Relaxed structures from a DFT study of a vacancy of O next to interstitial H in ZrSiO4 (I41/amd)

They can include metastable forms, forms that only their symmetry keeps from distorting, and reference structures, such as a clean host or a free molecule. Many lattices were held, and may come from another functional. Learned potentials proposed many of the starting structures, and made any amorphous part.

A supercell with the defect (1 H, 119 O, 30 Si and 30 Zr atoms, charge -2, net moment 1 μB), relaxed in HSE06:
180
Lattice="-9.9342 3.3114 -8.982 3.3114 9.9342 8.982 9.9342 -3.3114 -8.982" pbc="T T T"
O 0.096 0.455 -16.833
Si 0.02 1.636 -15.729
O -1.208 1.619 -14.651
O 1.218 1.665 -14.626
Zr -3.313 1.631 -14.226
O 3.31 -0.431 -13.769
O -0.008 3.744 -13.146
Zr -0.005 1.647 -12.719
O -4.525 1.653 -12.323
O -2.099 1.654 -12.291
O 2.085 1.666 -12.292
O 2.094 4.95 -11.654
Zr 6.624 -1.661 -11.235
Si -3.333 1.653 -11.227
Si 3.306 1.664 -11.222
Zr 0.008 4.971 -11.226
O -6.586 2.894 -10.878
O -0.02 0.439 -10.794
O -0.02 2.873 -10.806
O 3.348 7.025 -10.235
O 3.303 0.443 -10.148
O -3.353 2.868 -10.146
O 3.305 2.875 -10.137
Si -0.041 1.66 -9.722
Si 6.619 1.659 -9.735
Zr -3.32 4.966 -9.729
Zr 3.317 4.989 -9.715
O 5.41 -1.656 -9.315
O 7.842 -1.652 -9.316
O -5.399 4.968 -9.307
O -1.221 4.966 -9.312
O 1.212 4.958 -9.318
O 5.424 4.965 -9.284
O 5.4 1.642 -8.659
O -1.266 1.659 -8.654
O 1.186 1.657 -8.653
O 1.22 8.284 -8.619
Zr 3.874 8.278 -8.39
Si 6.628 -1.658 -8.238
Zr -3.428 1.653 -8.247
Zr 3.297 1.665 -8.238
Si -6.619 4.964 -8.231
Si -0.002 4.965 -8.237
O 3.311 -0.435 -7.821
O -3.332 3.746 -7.815
O 3.302 3.742 -7.801
O -3.308 6.177 -7.812
O 3.338 6.17 -7.846
O 6.63 -0.439 -7.163
O -0.002 3.744 -7.164
O 6.621 3.695 -7.165
O -6.625 6.198 -7.167
O -6.609 3.785 -7.115
O 6.778 6.082 -7.066
O -0.013 6.167 -7.149
Zr 0.078 8.277 -6.776
Zr 6.619 1.637 -6.738
Zr -0.033 1.66 -6.747
Si -3.314 4.962 -6.733
Si 3.323 4.986 -6.747
O -4.536 1.659 -6.341
O -2.111 1.657 -6.324
O 2.082 1.662 -6.331
O 4.522 1.657 -6.329
O 8.72 1.654 -6.317
O -4.517 8.28 -6.312
O -2.083 8.279 -6.337
O 4.516 8.313 -6.26
O 1.98 8.278 -6.135
O -2.095 4.95 -5.659
O 2.104 4.988 -5.661
O 4.539 4.972 -5.661
O 8.745 4.919 -5.627
O -4.524 4.982 -5.649
Si -3.33 1.659 -5.252
Si 3.301 1.667 -5.256
Si 9.937 1.65 -5.24
Zr -6.624 4.952 -5.239
Zr 0.003 4.98 -5.243
Zr 6.642 4.953 -5.225
Si -3.285 8.28 -5.245
Si 3.277 8.285 -5.221
O -0.013 0.448 -4.831
O 6.626 0.425 -4.82
O -0.006 2.879 -4.834
O 6.628 2.856 -4.819
O -0.051 7.037 -4.791
O 6.607 7.037 -4.778
O -6.619 7.058 -4.826
O -0.046 9.508 -4.798
O 3.305 0.447 -4.192
O -3.333 2.873 -4.167
O 3.311 2.881 -4.177
O 9.944 2.863 -4.157
O -3.293 7.066 -4.163
O -3.296 9.5 -4.168
O 3.338 7.064 -4.129
O 3.327 9.497 -4.12
Si -0.006 1.666 -3.751
Si 6.627 1.642 -3.743
Zr -3.312 4.981 -3.736
Zr 3.319 4.973 -3.741
Zr 9.946 4.962 -3.734
Si -6.616 8.269 -3.74
Si -0.015 8.276 -3.747
Si 6.617 8.274 -3.734
O -1.219 4.948 -3.317
O 5.407 4.95 -3.313
O -5.409 4.976 -3.314
O 1.22 4.962 -3.323
O 7.846 4.952 -3.309
O 7.842 1.644 -2.662
O -1.228 1.676 -2.682
O 1.216 1.677 -2.683
O 5.41 1.657 -2.668
O -5.398 8.25 -2.665
O 1.208 8.279 -2.668
O 7.838 8.273 -2.653
O -1.219 8.283 -2.648
O 5.41 8.283 -2.64
Zr 3.31 1.632 -2.261
Si 0.002 4.957 -2.245
Si 6.624 4.96 -2.237
Zr -3.314 8.335 -2.233
Zr 3.312 8.279 -2.242
O -3.315 3.752 -1.831
O 3.32 3.753 -1.83
O 9.956 3.752 -1.83
O -3.313 6.19 -1.826
O 3.313 6.185 -1.814
O 9.954 6.18 -1.837
O -3.375 10.404 -1.835
O 0.006 3.746 -1.161
O 6.619 3.742 -1.163
O 0.002 6.178 -1.17
O 6.616 6.183 -1.168
O -0.04 10.374 -1.162
Zr -0.006 8.273 -0.754
Zr 0.007 1.633 -0.747
Si 3.319 4.961 -0.745
Si 9.978 4.969 -0.731
Zr 6.624 8.278 -0.748
Si -3.641 11.669 -0.707
O 2.11 1.665 -0.345
O -2.085 8.26 -0.331
O 2.087 8.277 -0.326
O 4.525 8.279 -0.325
O -2.095 4.958 0.324
O 2.098 4.966 0.331
O 4.536 4.966 0.335
O 8.702 4.966 0.288
O -2.279 11.594 0.318
Zr 0.002 4.956 0.748
Si 3.307 8.277 0.748
Zr 6.652 4.967 0.756
Si -3.282 8.249 0.769
H -4.464 10.637 0.806
O -0.008 2.881 1.182
O 0.001 7.057 1.166
O 6.629 7.068 1.161
O -0.027 9.491 1.17
O 3.31 7.058 1.823
O 9.921 7.072 1.829
O 3.305 9.496 1.82
Zr 3.326 4.96 2.249
Si 0.001 8.272 2.248
Si 6.628 8.283 2.243
Zr -3.368 11.557 2.229
O 1.222 4.968 2.666
O 1.229 8.283 3.31
O 5.403 8.278 3.304
O 7.845 8.291 3.314
Zr 3.321 8.28 3.735
O 3.322 6.177 4.163
O -0.016 10.373 4.81
Zr 6.629 8.288 5.265
O 2.098 8.267 5.632
O 4.523 8.3 5.609
Si 3.323 8.282 6.708
O 3.298 9.536 7.726
